First-principles data

[r²SCAN, harmonic] YbAuAl (Pnma): r²SCAN average force constant of gold = 94 N/m